DFT results

We ran AM05 on Ba2UCuS6 (Fm-3m, No. 225) (remark: doubtful: it includes the strain energy of another functional's geometry) and found that its enthalpy of formation is -1.27 eV/atom.
We ran TM on Au3AlSbAs (P2_1/m, No. 11) (remark: doubtful: it includes the strain energy of another functional's geometry) and found that its enthalpy of formation is -0.02 eV/atom.
When Mn3Si (Fm-3m, No. 225) is calculated with SCAN+rVV10, the enthalpy of formation is -0.14 eV/atom. When Mn3Si (Fm-3m) is measured, the formation enthalpy is -110.5 kJ/mol (cubic, 298 K).
We ran MS2 on Zr2GeSiO8 (I-4) (remark: doubtful: it includes the strain energy of another functional's geometry) and found that its enthalpy of formation is -3.03 eV/atom.
We ran DFT-PBEsol on RbAuF6 (R-3) and found that its enthalpy of formation is -1.55 eV/atom.
We ran BEEF-vdW on UNiSb2 (P4/nmm, No. 129) (remark: not the ground state) and found that its enthalpy of formation is -0.41 eV/atom.
We ran DFT-PBEsol on Ge3Sn4 (P-3m1, No. 164) and found that its enthalpy of formation is 0.11 eV/atom.
When Ni2In-type MnNiSi is calculated with DFT-r2SCAN (remark: doubtful), the enthalpy of formation is -0.46 eV/atom.
We ran DFT-PBEsol on ScZr3Co8 (R3m) and found that its enthalpy of formation is -0.37 eV/atom.
When Ti2WAl2 (C2/m, No. 12) is calculated with PET-OMat-S (machine-learned potential), the enthalpy of formation is -0.24 eV/atom.
We ran SevenNet-l3i5 (machine-learned potential) on La4InSbSe2 (P2/m, No. 10) and found that its enthalpy of formation is -1.41 eV/atom.
When Ba2CoAl (R3m, No. 160) is calculated with PET-OMat-S (machine-learned potential), the enthalpy of formation is 0.01 eV/atom.